| Crystal | Symmetry | Theory | Result |
|---|---|---|---|
| orthorhombic CaMn₂F₆ | #60 | r2SCAN+U | rigidity modulus 31 GPa; Young's modulus (Y) 81 GPa |
| cubic ScNiSb | #216 | r²SCAN | cell volume per atom 21 Å3/atom |